Computed values

Pb$_{2}$KCsCl$_{6}$ in R3, No. 146 was studied in r2SCAN+rVV10, where its CBM effective mass equals 1.10 m_0.
Within r²SCAN, TaAgO$_{2}$F$_{2}$ in P2$_{1}$/m, No. 11 is found to have a CBM effective mass of 0.92 m_0.
Within r²SCAN, CrRbS$_{2}$ in R$\bar{3}$m, No. 166 is found to have a CBM effective mass of 0.63 m_0.
Within r2SCAN+rVV10, ZrHgNa$_{2}$Se$_{4}$ in P2/m, No. 10 is found to have a CBM effective mass of 0.62 m_0.
VMgCaF$_{6}$ in P$\bar{3}$1c, No. 163 was studied in r2SCAN+U, where its CBM effective mass equals 0.57 m_0.
Within r²SCAN, CuEuLaO$_{4}$ in I4mm, No. 107 is found to have a CBM effective mass of 0.84 m_0.
AgC$_{4}$N$_{3}$ (silver(I) tricyanomethanide) in Ima2, No. 46 was studied in r2SCAN+rVV10, where its CBM effective mass equals 7.30 m_0.
CsAu(NH3) in C2/c was studied in r²SCAN, where its CBM effective mass equals 0.63 m_0.